Calculated properties

DFT (r2SCAN) gives tetragonal GdNpO4 in P4/mmm a K/μ of 2.56, a compressional wave velocity of 5.60 km/s, a transverse sound velocity of 2.84 km/s, an average acoustic velocity of 3.18 km/s, a Debye temperature of 404 K and a κ_L,min of 1.1 W m-1 K-1.